DFT results

| formula | system | theory | remark | result |
|---|---|---|---|---|
| antiparallel bilayer of GaSe-type AlS on H-MoTe2 in AbA CbbC stacking | sites labeled bottom to top, uppercase for anions and lowercase for cations, strained to the same lattice parameter | r²SCAN+rVV10 | not checked against measurements | energy relative to AbA BaaB stacking 13.50 meV per unit cell; distance from the top atomic plane of the lower layer to the bottom atomic plane of the upper layer 3.516 angstrom; potential step ΔV (upper minus lower vacuum) 100.3 mV; rigid-layer shear mode frequency 13.7 cm^-1; interlayer breathing frequency ωLB in the rigid-layer model 30.0 cm^-1; electron transfer between the layers (positive when the upper layer gains electrons) -2.12 ×10¹² cm⁻² |
| bilayer of GaSe-type Ga2SSe (Se-Ga-Ga-S from the bottom) on H-MoTe2 midway between AbA BaaB and AbA CbbC stacking | sites labeled bottom to top, uppercase for anions and lowercase for cations, strained to the same lattice parameter | HSE06-D3(BJ) on r²SCAN+rVV10 geometries | not checked against measurements; sensitive to the layer spacing, which this method didn't relax | energy relative to AbA BaaB stacking 34.20 meV per unit cell |